DFT results

Q: What does B3LYP-D4/C-PCM with no outer waters give for aqueous [VO(H2O2)(O2)(H2O)3]⁺ (distorted pentagonal bipyramidal, singlet, ligand bound by 2 O and 1 OH, protonated at O and coordinated O; ligand, in any protonation state: peroxide)?
A: The V–ligand bond length (O donor) is 1.836 angstrom, the bond length from V to the ligand's OH is 2.269 Å, the V–oxo bond length is 1.577 angstrom, the shortest V–O(aqua) bond length is 2.062 angstrom and the maximum V–O(water) bond length is 2.222 angstrom.

Q: What does B3LYP-D4/C-PCM with no outer waters give for [VO(O2)(OH)2]- in aqueous media (roughly square pyramidal, singlet, ligand bound by 2 O; ligand, in any protonation state: peroxide)?
A: The V–ligand bond length (O donor) is 1.858 angstrom, the V–oxo bond length is 1.599 angstrom and the r(V-OH) is 1.825 angstrom.